First-principles data

- 3-atom Co cluster on CH₃-covered Si(111) with full coverage of one CH₃ on each top-layer Si atom, lowest-lying isomer found, unreacted with the support: r2SCAN+rVV10 (remark: this method missed its lab check; may include a change of the surface itself; an atom lies within the surface; the lowest form lies wholly beneath the top layer; the flat form isn't level) island binding energy per atom with respect to well-separated adatoms (> 0 if bound) 0.37 eV, binding energy of one atom to the rest of the adsorbed cluster, relative to an isolated adatom (positive if bound) 0.76 eV, cohesive energy per atom of the adsorbed cluster, including its bonding to the surface, vs. free atoms (positive = bound) 3.64 eV